Sn2Ge2P2IBr, sheet | PBEsol | mean distance to the nearest neighbour 2.601 Å | height between the outermost atoms 9.118 Å | lattice constant a 3.876 Å | lattice constant b 4.481 Å | mean distance from I to its 2 nearest neighbours 3.037 Å | mean distance from Br to its 2 nearest neighbours 2.843 Å